Computed values

Compound, Space group, Method, Result
Pt4Se3Cl2, Pmmm, r2SCAN+rVV10, magnetization M 0.0 μB per atom
NbTeSe, Pmmn, r2SCAN+D4, mass per unit volume 6.76 g cm⁻³; electronic DOS g(E_F) 0.591 per eV per atom
tetragonal Rh2SrP2, I4/mmm, r2SCAN meta-GGA, magnetization M 0.0 μB per atom
orthorhombic MnNiCl4, Imma, DFT (PBE), theoretical minimum vertical gap between the valence and conduction bands 0.66 eV
trigonal Ac2O3, P-3m1, r2SCAN meta-GGA, ΔH_f -3.6 eV/atom
Ba2Ir2Cd, Immm, r2SCAN meta-GGA, V/N 26 Å³/atom
K2TaWO6, Fm-3m, DFT (PBE), V/N 13 Å³/atom
LaMnCuGe2, I-4m2, DFT (PBE), maximum magnetic moment on an individual atom 3.22 μB; μ_0M_s 0.44 T; absolute value of the spin polarization at E_F 36 %; ferromagnetic stabilization energy relative to the lowest competing magnetic order 69 meV per magnetic atom